Crystal; Case; Theory; Remark; (+6/+4) charge transition level above the a-Al2O3 VBM [eV]
V_O+NH near the interface of amorphous Al2O3 on amorphous SiO2; 1.2 Å from interface 1 on the amorphous Al2O3 side; HISS; "one site in one model; the glass itself may hold the carrier; the passivant doesn't stay bonded at the defect; the defect moves or rebonds away from this site; an unsure charge correction; the same calculation in HSE06 missed its lab check"; 0.55